Simulation summary

## Fe1 Mg4 Se8 Te8 Zn11 (P3m1)
HSE12 results
calculated gap between the highest occupied and lowest unoccupied levels: 1.906 eV
largest atomic spin magnetic moment: 3.570 μ_B